Simulation summary

[r2SCAN on HSE06 geometries] corundum (Al2O3), Mg replacing Al next to Ga replacing Al (MgAl–GaAl), charge 0, spin 1/2, about C1 symmetry, nucleus: Al with 6 O at 1.83 to 2.01 Å, 1.84 Å from the atom with the most spin: quadrupole coupling eQVzz/h of ²⁷Al = 3.10 MHz, net spin on the atom (in its Voronoi cell) = -0.007 electrons